DFT results

Within r2SCAN+rVV10, Ti2CuH2 (I4/mmm) is found to have a density of states within about 0.4 eV of the Fermi level of 0.642 states/eV per atom.

Within PET-OMat-S (machine-learned potential), TiNi$_{2}$ (P6$_{3}$/mmc, hexagonal) is found to have a volume of 12.5 Å³ per atom.

a Ta$_{2}$Ru$_{3}$Al(101) slab (P4/mmm, tetragonal) (11.8 Å film) was studied in optB88-vdW, where its density of states within about 0.2 eV of the Fermi level equals 0.601 states/eV per atom.

The (001) surface of LuTaO4 (C2/m) (13.4 Å film) was studied in r2SCAN+rVV10, where its surface energy equals 1.43 J/m².

Within r²SCAN, CuAgIn$_{2}$Te$_{4}$ (Pm, monoclinic) is found to have a density of states within about 0.4 eV of the Fermi level of 0.077 states/eV per atom and an energy of mixing from AgInTe2 and CuInTe2 in the Pmn21 structure of 2.160 meV/atom.

Within HISS, the (11-20) surface of K2Pb2AsSb (P3m1) (4.4 Å film) (remark: doubtful: it includes the strain energy of another functional's geometry) is found to have a surface energy of 0.31 J/m².

Within r²SCAN, N$_{O}$ (site 3 of 7) in La$_{2}$Zr$_{2}$GeO$_{9}$ (C2/m, monoclinic) (1 in 18) is found to have a net spin moment of the cell of 1 μB and a largest spin moment on one atom of 0.624 μB.

Within PET-OMat-S (machine-learned potential), Si$_{Co}$ (next to 3 B) in tau-Co$_{23}$B$_{6}$ (1 in 23) is found to have a substitution energy of -0.12 eV.